r2SCAN meta-GGA gives the 12 O atoms (those within 4 Å of the defect) at an O vacancy holding one H (charge +1; as H on metal; the missing O was bonded to 1 In and 3 Zn; nearest metals Zn at 1.9 Å, Zn at 2.0 Å, In at 2.0 Å, Zn at 2.8 Å and Zn at 3.3 Å) in a-InGaZnO4 (remark: not checked against measurements; a learned potential made the glass; includes a lasting rearrangement of the glass; without the cell's charged background, about 0.2 eV higher per unit of positive charge) a mean initial-state O 1s binding-energy shift (relative to the same atoms without the defect) of 0.04 eV.